Computed values

Formula & Space group & Case & Theory & Remark & Result & lab value \\
\hline
Y3InAlN5 & Cm & - & r2SCAN meta-GGA & - & hole eff. mass (directional harmonic avg.) 1.038 m_e & - \\
La2YLuO6 & P3m1 & -1.5% biaxial strain in the (0001) plane & DFT (PBEsol) & doubtful & conduction-band effective mass 1.09 m_e & - \\
F$_{4}$KY & R-3m, No. 166 & - & HSE06@PBE & - & theoretical electronic band gap 9.23 eV & - \\
AlAs$_{2}$B & P-6m2, No. 187 & - & DFT-LDA & - & density of states within about 0.4 eV of the Fermi energy 0.353 states/eV per atom & - \\
CoCu$_{3}$ & I4/mmm, No. 139 & - & DFT (PBEsol) & - & density of states within about 0.2 eV of the Fermi energy 1.202 states/eV per atom; average electron speed at the Fermi level 1.855 10⁵ m/s; spin polarisation near the Fermi level -74.34 %; maximum spin magnetic moment on a single atom 1.333 Bohr magnetons; direction-averaged Drude plasma frequency 5.425 eV; basal-plane Drude plasma energy ħω_p 5.214 eV & - \\
O$_{2}$Ti & Fd-3m, No. 227 & - & PBE0 & - & theoretical smallest valence-to-conduction band gap at the same k-point 5.728 eV & O2Ti (anatase, I41/amd): smallest direct gap 3.5 eV \\
cubic perovskite YAlO3 & Pm-3m & at 15 GPa & HSE06@PBE & - & theoretical smallest valence-to-conduction band gap at the same k-point 5.450 eV & - \\
orthorhombic Se$_{2}$Si & - & - & PBE+D3(BJ) & - & hole eff. mass (directional harmonic avg.) 1.193 m_e & - \\
O3-NaCoO2 & R-3m & +2% uniaxial strain along [1-100] & PET-MAD-S 1.6+D3(BJ) (machine-learned potential) & - & V/N 9.3 Å³/atom & - \\
C$_{2}$GeSi & P-6m2, No. 187 & under 8 GPa & revPBE+D3(BJ) & - & theoretical electronic band gap 0.00 eV & - \\
Rb2NiTe2 & Immm & +4.5% shear strain between [100] and [010] & DFT (PBE) & - & softest optical mode frequency at q = 0 (negative if unstable) 37.28 cm^-1 & - \\
AuZr2 & I4/mmm & on the lattice of CuZr2 & DFT (PBE) & doubtful & density of states within about 0.2 eV of the Fermi energy 0.496 states/eV per atom & - \\
WMo2 & C2/m & +5.4% shear strain between [010] and [001] & optB88-vdW & - & theoretical electronic band gap 0.00 eV & - \\
ReTe2 & Pa-3 & - & DFT-LDA & - & density of states within about 0.4 eV of the Fermi energy 1.092 states/eV per atom; maximum spin magnetic moment on a single atom 0.000 Bohr magnetons & - \\
HfSe$_{8}$SnZr$_{2}$ & Cm, No. 8 & cell parameters taken from HfZr$_{2}$SnS$_{8}$ & PBE+D3(BJ) & - & density of states within about 0.4 eV of the Fermi energy 0.206 states/eV per atom & - \\
InN & P-6m2, No. 187 & input structure in space group P-6m2 & PBE+D3(BJ) & - & mass per unit volume 6.756 g/cm^3; mean distance to the closest neighbouring atom 2.098 Å; unit-cell edge length a 3.634 Å; length of lattice vector c 5.537 Å; shortest In nearest-neighbor distance 2.098 Å & InN (P63mc): density 6.81 g/cm³ (298 K) \\
CaGa$_{2}$P$_{2}$ & P6$_{3}$/mmc, No. 194 & (0001) in-plane biaxial strain of +1.6% & HSE06@PBE & - & theoretical smallest valence-to-conduction band gap at the same k-point 0.955 eV & - \\
Ga$_{2}$O$_{3}$ & R3m, No. 160 & cell parameters taken from Al$_{2}$O$_{3}$ & DFT (PBEsol) & - & theoretical electronic band gap 3.07 eV & unstrained Ga2O3 (β, C2/m): band gap 4.85 eV \\
InGa4AlSb6 & Cm & -1.5% biaxial strain in the (001) plane & PET-OMat-S (machine-learned potential) & - & V/N 30.5 Å³/atom & - \\
Al$_{2}$BN$_{3}$ & P3m1, No. 156 & - & DFT (PBEsol) & - & V/N 9.0 Å³/atom & - \\
SbSn & Pmna, No. 53 & (001) in-plane biaxial strain of -3% & DFT (PBEsol) & doubtful & strain energy E$_{s}$ 12.20 meV atom⁻¹ & - \\
YGaAl2N4 & P3m1 & - & DFT (PBE) & - & mass per unit volume 4.397 g/cm^3; mean distance to the closest neighbouring atom 1.961 Å; unit-cell edge length a 3.301 Å; length of lattice vector c 10.75 Å; ⟨d⟩ from the Y site to its 4 NNs 2.183 Å & - \\
antifluorite Mg$_{2}$Sn & - & - & r2SCAN meta-GGA & - & Poisson's ratio (Voigt–Reuss–Hill average) 0.188; longitudinal sound velocity v$_{l}$ (polycrystalline) 5.152 km s⁻¹; polycrystalline transverse sound velocity 3.193 km s⁻¹; Debye temperature (elastic) 355.1 K & Debye temperature 240 K (300 K) \\
Co$_{3}$FeMnNi$_{3}$ & P-4m2, No. 115 & - & DFT (PBEsol) & - & total magnetic moment per atom 1.46 μB/atom & - \\
Al$_{5}$Co$_{3}$ & Pm, No. 6 & (001) in-plane biaxial strain of +1% & DFT (PBEsol) & - & V/N 12.7 Å³/atom & - \\
beta-ClCs & - & - & GW (G0W0@PBE) & - & theoretical electronic band gap 7.48 eV & ClCs (Pm-3m): band gap 8.0 eV \\
TiMo7 & C2/m & -3% uniaxial strain along [001] & r2SCAN meta-GGA & - & V/N 15.5 Å³/atom & - \\
KNbO$_{3}$ & C2/m, No. 12 & - & SevenNet-0 (machine-learned potential) & - & relative total energy (R3m phase taken as zero) 82.53 meV atom⁻¹ & - \\
LiCuCoO2 & Pnma & - & r2SCAN meta-GGA & - & maximum spin magnetic moment on a single atom 2.570 Bohr magnetons & - \\
Cs$_{2}$Pt$_{3}$S$_{2}$Se$_{2}$ & Fmm2, No. 42 & - & DFT (PBEsol) & - & longest Pt–neighbour distance in the first coordination sphere 2.465 Å & - \\
O$_{4}$SnTe & Pnma, No. 62 & - & r2SCAN+rVV10 & - & ΔH$_{f}$ -1.00 eV atom⁻¹ & - \\
NaLaZr2O6 & I-42m & +3% biaxial strain in the (001) plane & DFT (PBE) & - & hole eff. mass (directional harmonic avg.) 1.401 m_e; strain energy E$_{s}$ 18.99 meV atom⁻¹; mean in-plane normal stress in the tension-positive convention 7.287 GPa & - \\